Simulation summary

crystal  space group  system  functional  remark  result
tetragonal InTe  I4/mcm  substitutional tin impurity at the indium site (Sn_In) (4-fold site), on 1 of 16 sublattice sites  DFT-r2SCAN  doubtful  total magnetic moment per cell 0.956 μB
CaSnO3  R-3  Ga substituting for Sn, 12.5% Ga  SCAN+rVV10  -  total magnetic moment per cell 1 μB; largest local spin magnetic moment μ_spin 0.107 μB
VH4O2Cl2  C2/m  substitutional bromine impurity at the chlorine site (Br_Cl), on 1 of 10 sublattice sites  DFT (LDA)  not the ground state  total magnetic moment per cell 15 μB; largest local spin magnetic moment μ_spin 3.066 μB
Ge2SnF8  -  neutral missing fluorine atom (v_F) (site 1 of 3) in a sheet, calculated in a cell of 33 atoms  DFT-r2SCAN  -  total magnetic moment per cell 1 μB; largest local spin magnetic moment μ_spin 0.201 μB
zircon-type ZrSiO4  -  substitutional lutetium impurity at the zirconium site (Lu_Zr), on 1 of 8 sublattice sites  DFT-PBEsol  doubtful  total magnetic moment per cell 0.325 μB; largest local spin magnetic moment μ_spin 0.013 μB
Sr4P2ClBr  P2/m  neutral missing phosphorus atom (v_P) (site 1 of 2), calculated in a cell of 32 atoms  DFT-PBEsol  doubtful  total magnetic moment per cell 0.266 μB; largest local spin magnetic moment μ_spin 0.007 μB
Zn2CrAl3O8  R-3m  neutral oxygen self-interstitial (O_i), calculated in a cell of 28 atoms  r2SCAN+rVV10  -  total magnetic moment per cell 6 μB; largest local spin magnetic moment μ_spin 2.517 μB
high-pressure clinoenstatite (MgSiO3)  C2/c  substitutional iron impurity at the silicon site (Fe_Si), dopant: Fe, 25%  DFT (LDA)  -  total magnetic moment per cell 4 μB; largest local spin magnetic moment μ_spin 2.961 μB
Fe2AlGe  Fm-3m  substitutional chromium impurity at the iron site (Cr_Fe), on 1 of 16 sublattice sites  TM  doubtful  total magnetic moment per cell 3.248 μB
Sr2CdO3  Imm2  neutral Cd vacancy, 30-atom cell  DFT-PBEsol  -  total magnetic moment per cell 2 μB; largest local spin magnetic moment μ_spin 0.214 μB
CuNb2O6  P-1  substitutional silver impurity at the copper site (Ag_Cu), on 1 of 4 sublattice sites  DFT-PBEsol  not the ground state  total magnetic moment per cell 2 μB; largest local spin magnetic moment μ_spin 0.566 μB
BaRh2F12  P-1  neutral F vacancy (site 1 of 6), 30-atom cell  r2SCAN+rVV10  -  total magnetic moment per cell 7 μB; largest local spin magnetic moment μ_spin 1.044 μB
CaSc2MoO6  R3  neutral antisite calcium on the scandium sublattice (Ca_Sc) (site 1 of 2), calculated in a cell of 40 atoms  r2SCAN+rVV10  -  total magnetic moment per cell 7 μB; largest local spin magnetic moment μ_spin 1.169 μB
CaZrTi2O7  C2  substitutional fluorine impurity at the oxygen site (F_O) (site 3 of 4), on 1 of 21 sublattice sites  r2SCAN+D3(BJ)-ATM  -  total magnetic moment per cell 1 μB; largest local spin magnetic moment μ_spin 0.641 μB
CsPH  P1  neutral missing hydrogen atom (v_H) (3-fold site), calculated in a cell of 36 atoms  vdW-DF2  -  total magnetic moment per cell 1.003 μB; largest local spin magnetic moment μ_spin 0.217 μB
H4Mn2P2SO9  P1  dopants close together  vdW-DF-cx  not the ground state  total magnetic moment per cell 16 μB; largest local spin magnetic moment μ_spin 3.592 μB